First-principles data

DFT-PBE gives Ni substituting for Cu in delafossite CuRhO2 [R-3m] (1 in 7) a total spin magnetic moment of the cell of 1 μ_B and a largest atomic spin magnetic moment of 0.528 μ_B.
DFT-PBEsol gives Pb substituting for Al (site 3 of 4) in kyanite (Al2SiO5) [P-1] (1 in 8) (remark: doubtful) a total spin magnetic moment of the cell of 0.499 μ_B and a largest atomic spin magnetic moment of 0.152 μ_B.
DFT-PBE predicts that Li-site Na in LiSr<sub>2</sub>CoN<sub>2</sub> [P4<sub>2</sub>/mnm] (site fraction 1/4) has a total spin magnetic moment of the cell of 8 μ_B and a largest atomic spin magnetic moment of 1.499 μ_B.
DFT-PBE gives N-site O (site 4 of 4) in ScAl<sub>5</sub>N<sub>6</sub> [R3] (site fraction 1/12) (remark: doubtful: the moment doesn't fit the electron count, so bands are partly filled on this k-mesh) a total spin magnetic moment of the cell of 0.875 μ_B and a largest atomic spin magnetic moment of 0.109 μ_B.
PBE0 gives Sb-site Ti (next to 3 Se and 3 Te) in Sb<sub>2</sub>SeTe<sub>2</sub> [R3m] (site fraction 1/14) a total spin magnetic moment of the cell of 0.998 μ_B and a largest atomic spin magnetic moment of 0.918 μ_B.
AM05 predicts that a neutral Li interstitial defect in wurtzite MgTe [P6<sub>3</sub>mc] (36-atom simulation cell) (remark: doubtful: the moment doesn't fit the electron count, so bands are partly filled on this k-mesh) has a total spin magnetic moment of the cell of 0.689 μ_B and a largest atomic spin magnetic moment of 0.121 μ_B.
DFT-PBE gives a neutral missing Ge atom in GeSiC<sub>2</sub> [R3m] (28-atom simulation cell) (remark: doubtful: the moment doesn't fit the electron count, so bands are partly filled on this k-mesh) a total spin magnetic moment of the cell of 1.779 μ_B and a largest atomic spin magnetic moment of 0.176 μ_B.
revTPSS gives Ga-site Hg in GaAlN<sub>2</sub> [Pmc2<sub>1</sub>] (site fraction 1/8) a total spin magnetic moment of the cell of 1 μ_B and a largest atomic spin magnetic moment of 0.188 μ_B.
vdW-DF2 gives F-site O in griceite (LiF) (site fraction 1/27) a total spin magnetic moment of the cell of 1 μ_B and a largest atomic spin magnetic moment of 0.863 μ_B.
DFT-PBE predicts that C-site N (site 8 of 8) in TiSiC<sub>2</sub> [P3m1] (site fraction 1/24) has a total spin magnetic moment of the cell of 0.999 μ_B and a largest atomic spin magnetic moment of 0.126 μ_B.
PBE+D3(BJ) gives a neutral missing C atom in 2H-SiC [P6<sub>3</sub>mc] (36-atom simulation cell) (remark: doubtful) a total spin magnetic moment of the cell of 2 μ_B.
DFT-PBE gives a neutral missing S atom in ReSTe [I-4m2] (24-atom simulation cell) (remark: doubtful) a total spin magnetic moment of the cell of 0.259 μ_B and a largest atomic spin magnetic moment of 0.246 μ_B.
r2SCAN+D3(BJ) predicts that a neutral missing Ga atom (site 2 of 3) in In<sub>2</sub>Ga<sub>3</sub>AlP<sub>6</sub> [P3m1] (36-atom simulation cell) (remark: doubtful: the moment doesn't fit the electron count, so bands are partly filled on this k-mesh) has a total spin magnetic moment of the cell of 1.689 μ_B and a largest atomic spin magnetic moment of 0.251 μ_B.
DFT (LDA) gives Ge-site Sb (site 1 of 2) in HfTiGe<sub>2</sub>O<sub>8</sub> [I-4m2] (site fraction 1/4) (remark: doubtful) a total spin magnetic moment of the cell of 0.108 μ_B and a largest atomic spin magnetic moment of 0.019 μ_B.
DFT-PBE gives a neutral Te vacancy (4-fold site) in AgCrTe2 [R3m] (28-atom cell) a total spin magnetic moment of the cell of 23 μ_B and a largest atomic spin magnetic moment of 3.355 μ_B.
DFT-PBE predicts that a neutral Cd vacancy (site 4 of 4) in MgCd4STe4 [Cm] (30-atom cell) (remark: doubtful) has a total spin magnetic moment of the cell of 0.341 μ_B and a largest atomic spin magnetic moment of 0.060 μ_B.